| Crystal | Space group | System | Functional | Remark | Work function φ [eV] |
|---|---|---|---|---|---|
| half-Heusler YAuSn (110) surface | F4̄3m, no. 216 | 9.4 Å thick film | GGA-PBEsol | - | 3.88 |
| Co1 Cu1 (100) surface | C2/m, no. 12 | 8.2 Å thick film | GGA-PBEsol | - | 4.41 |
| Hf1 Si6 Ta2 (001) surface | C222, no. 21 | 6.6 Å thick film | GGA-PBEsol | - | 4.19 |
| ThNi2P2 | P4/nmm | (100) surface, 10.2 Å film | optB86b-vdW | - | 4.18 |
| Ge2 Ni1 Ti1 (100) surface | Pmn2₁, no. 31 | 3.9 Å thick film | GGA-PBEsol | - | 4.54 |
| antifluorite Mg₂Pb (111) surface | - | 12.0 Å thick film | GGA-PBE | - | 3.40 |
| tetragonal CsO₂ (001) surface | - | 14.3 Å thick film | GGA-PBEsol | - | 4.15 |
| Au2 Ba1 O4 Pb1 (010) surface | C2/m, no. 12 | 9.5 Å thick film | PW91 | doubtful | 4.42 |